Simulation summary

[r2SCAN+rVV10 with HSE06 band edges] galena (PbS), La(Pb) center, with the pure elements as reservoirs (remark: not checked against measurements): defect formation energy E^f for a mid-gap Fermi level = -4.41 eV, most stable charge state with the Fermi level at midgap = 1 e
[harmonic transition-state theory on r2SCAN+rVV10//rev-vdW-DF2] the reaction CH2C(CH)NH* → CH2C(CH)N* + H* on Al/Cu-terminated θ-CuAl2(101) (remark: the same calculation in rev-vdW-DF2 missed its lab check on barriers; a pose that displaces a surface atom is lower): log10(kf/s⁻¹) at 200 °C = 3.2, log10(kf/s⁻¹) at 300 °C = 4.9, log10(kf/s⁻¹) at 400 °C = 6.1
[PBEsol on HSE06 geometries] alpha-quartz SiO2 (P3221), Mg on Si's site next to interstitial Li, charge +1, spin 1, about C2 symmetry, nucleus: Mg with 4 O at 1.87 to 1.96 Å and 1 Li at 2.58 Å, part of the defect, 1.96 Å from the atom with the most spin (remark: the ground state is unsure; the isotropic part lacks core polarization): ²⁵Mg isotropic hyperfine coupling constant = 3.06 MHz, b(²⁵Mg) = (A∥ − a)/2 = -0.09 MHz
[DFT (LDA)] P42/nmc tetragonal ZrO2 containing 6.25% tin on the metal sites, clamped to the polar phase's (111) plane at -2% biaxial strain, in its own lowest orientation, one quasi-random Zr30Sn2O64 cell (remark: not checked against measurements): ⟨ε∞⟩ = 5.55
[DFT (r2SCAN)] zinc-blende InP (F-43m), nearest-neighbor H(i)–Cd(In) pair, charge 0, C3v symmetry: H-P bond distance at the defect in the 64-site cell with one k-point = 1.413 Å, total spin magnetic moment = 0 μ_B
[rev-vdW-DF2] dissociation of adsorbed Rh(PF3) into adsorbed Rh and adsorbed PF3 on the Rh(111) surface at an initial phosphorus coverage of 6.0 atoms/nm², 1.01 nm² cell (remark: this method missed its lab check on clean surfaces' barriers; the barrier may be too high, as the path starts above the reactants' lowest state; the clean surface's value is doubtful): ETS(covered) − ETS(clean), both relative to the gas phase = -0.49 eV
[PBE0-D3(BJ)//ωB97X-D3(BJ)] abstraction reaction Sn(CH3)4 + NH2 → Sn(CH2)(CH3)3 + NH3 in the gas phase: reaction enthalpy ΔHr (298 K) = -18.4 kJ mol⁻¹
[HSE06 on r2SCAN geometries] AlSb (F-43m) with Cd on 3.12% of the Al sites (5.4×10²⁰ cm⁻³), periodic array of neutral dopants, at the undoped r2SCAN+rVV10 lattice, no spin-orbit coupling (remark: not checked against measurements): undoped-host L-valley offset EL − Ec = 0.191 eV, dopant-induced change in the L-valley offset from the conduction band edge = 0.009 eV, Γ-valley energy relative to the conduction band minimum in the undoped host = 0.527 eV, change from undoped to doped in the band-edge-referenced energy of the conduction valley at k = 0 = 0.025 eV
[r2SCAN+rVV10] MeOH adsorbed on bare GaSb(110), coverage 0.63 per nm², intact (remark: this method missed its lab check): E_ads (negative for stable adsorption) = -0.91 eV
[PBEsol ΔSCF on r2SCAN+rVV10 geometries] amorphous HfO2 with 6.7 OH groups/nm², Cl atom (bonded to W, and to Hf of the surface) of intact adsorbed WCl6, coverage 0.84 per nm² (remark: not checked against measurements; one small patch, and a learned potential made the glass; at best metastable, as a reacted form is lower; a bond of the surface opens): ΔBE(Cl 2p3/2) vs. Cl bonded to W in WCl6(g) = -3.19 eV
[RPBE//rev-vdW-DF2] reaction Ti(CH3CH(CH3)O)4* → Ti(CH3CH(CH3)O)3* + CH3CH(CH3)O* on Si-terminated C54-TiSi2(111) (remark: this method puts whole depositions too far uphill): reaction energy relative to isolated adsorbed species, without coadsorbate interactions = -0.18 eV
[RPBE on rescaled r2SCAN geometries] Au (Fm-3m), freestanding 0.71 nm (111) film, 3 atomic layers, with 6.8 N atoms/nm² adsorbed in an ordered layer on the top face (remark: this method missed its lab check on elements' work functions): average work function of the top and bottom surfaces = 5.43 eV
[HSE06 on r2SCAN geometries] amorphous In-Ga oxide (In:Ga = 1:5), O atom (bonded to 3 Ga at 1.83 to 1.91 Å) (the lower in coupling of 2 such), defect-free, quenched sample 7 (remark: such values missed their lab check; a learned potential made the glass): ¹⁷O QCC (C_Q) = 4.83 MHz
[PBE0-D3(BJ)//ωB97X-D3(BJ)] protonolysis reaction SiCl(OH)3(g) + H2O(g) → Si(OH)4(g) + HCl(g) (remark: the same calculation in ωB97M-V missed its lab check on activation energies; part of the path wasn't followed, so the barrier may be higher): enthalpy barrier at 298 K with respect to the free reactants on the singlet potential energy surface = 46.9 kJ mol⁻¹
[HSE06 on r2SCAN geometries] a-In-Ga-O (cation ratio In:Ga = 2:1), O atom (bonded to 2 In and 1 Ga; 2.97 Å from the defect) at an O vacancy holding two H (charge +2; as one H on metal and a hydroxyl; the missing O was bonded to 2 In and 1 Ga; nearest metals Ga at 1.9 Å, In at 2.2 Å, In at 2.2 Å, In at 3.4 Å and In at 3.7 Å) (remark: such values missed their lab check; a learned potential made the glass): ¹⁷O QCC (C_Q) = -6.55 MHz
[RPBE-D3//r2SCAN+rVV10] ClF3 on free-standing single-layer h-BN, coverage 0.74 per nm², intact (remark: not checked against measurements): E_ads (negative for stable adsorption) = -0.34 eV